- Mn₃Ba₂As₂O₂ in I-4m2, #119: PBEsol+U+SOC magnetic moment 0.55 μB/atom
- Ag₄PdCu in C2/m, #12: PBEsol lowest optical phonon at the zone centre (negative if imaginary) 72.97 cm⁻¹